DFT-r2SCAN run on amorphous indium gallium zinc oxide with an atomic ratio of In:Ga:Zn = 1:2:1, Ga atom (bonded to 4 O at 1.82 to 1.94 Å), defect-free, melt-quenched sample 3 (remark: such values missed their lab check; a learned potential made the glass) finished: ⁷¹Ga C_Q = 20.1 MHz, ηQ = 0.37
RPBE-D3(0) on r²SCAN+rVV10 geometries run on one Ne atom on free-standing monolayer h-BN with a four-atom hole (one N and its three neighbours) whose 6 rim atoms each carry one H (remark: r2SCAN+rVV10 missed its lab check on the few such cases measured) finished: E_ads (physisorption, negative = bound) = -0.046 eV
scalar-relativistic ωB97M-V run on pair of neutral La and Hf atoms in vacuum, lowest electronic state found, relative to the separated-atom limit (remark: not checked against measurements) finished: interatomic potential at 0.9 Å = 475.6 eV, interatomic potential at 1 Å = 300.7 eV
r²SCAN+rVV10 run on low-cristobalite SiO2(101) (single-silanol coverage: 4.9 nm⁻²), band of the bend of OH bonded to Si (mixed with the Si-O stretch of OH bonded to Si; motion of the slab's own bonds; 4 modes per cell) at the reacting site before the step O-H* + SiMe2(NMe2)2 → O-SiMe(NMe2)2* + CH4, cell covering 1.6 square nanometres finished: band composition (share of the assigned motion) = 59 %
r²SCAN+rVV10 run on one Zn atom on free-standing monolayer GaS with one S vacancy in the upper face, where it lands from above (remark: this method missed its lab check) finished: Δz from the sheet mid-plane (positive upward) = 4.56 Å
ωB97M-V//ωB97X-D3(BJ) run on gas-phase dissociation GaMe2(GeH3)⁺ → GaMe2 + GeH3⁺ (remark: not checked against measurements) finished: dissociation energy at 0 K = 2.62 eV
scalar-relativistic CCSD(T) run on pair of neutral Ca and Hf atoms in vacuum, lowest electronic state found, relative to the separated-atom limit (remark: not checked against measurements; lacks spin-orbit coupling, which matters here) finished: interatomic potential at 1 Å = 142.1 eV, interatomic potential at 1.1 Å = 93.44 eV, interatomic potential at 1.2 Å = 62.27 eV, interatomic potential at 1.3 Å = 42.16 eV, interatomic potential at 1.4 Å = 28.78 eV, interatomic potential at 1.5 Å = 19.78 eV
r²SCAN+rVV10 run on non-crystalline silicon oxycarbide containing 9 atom % C but no H (simulation cell Si42C10O64), reaction Si-C + NH3 → Si-NH2 + H-C of one molecule with one Si-C bond, at one 1.97 Å bond picked as typical, with the attacked Si bonded to 3 O and 1 C, and the leaving C to 4 Si at angles of 100°, 110° and 111° to the bond, in the product (remark: the glass is a bond-switching model; other bonds change too) finished: distance between the attacked Si and the leaving C = 4.21 Å, distance between the attacked Si and the N of the molecule = 1.77 Å, d(N_molecule–H_transferred) = 4.11 Å, r(leaving C···transferred H) = 1.10 Å